DFT results

Crystal, Space group, System, Functional, Remark, Result
wurtzite AlN, "P6₃mc, no. 186", "Ru substituting for Al (Ru_Al), charge -2, spin 3/2, about C3v symmetry, nucleus: N with 3 Al at 1.81 to 1.82 Å and 1 Ru at 2.21 Å, 2.21 Å from the atom with the most spin, mean of 3 alike", r2SCAN on HSE06 geometries, in a test radical the isotropic part was over 25% off the all-electron value, a_iso(¹⁴N) 5.08 MHz; ¹⁴N dipolar HFCC A_dip (A∥ = A_iso + 2A_dip) 0.70 MHz
alpha-GaN, -, "Tc on Ga's site, charge +2, spin 1, about C3v symmetry, nucleus: N with 1 Tc at 1.92 Å and 3 Ga at 2.03 Å, 1.92 Å from the atom with the most spin", HSE06, -, a_iso(¹⁴N) -0.91 MHz; ¹⁴N dipolar HFCC A_dip (A∥ = A_iso + 2A_dip) -1.76 MHz; quadrupolar coupling constant C_Q for nitrogen-14 0.72 MHz; η_EFG 0.00; spin-up minus spin-down electron count in the atom's Voronoi cell 0.096 electrons; integrated p spin density inside the atomic PAW sphere 0.046 electrons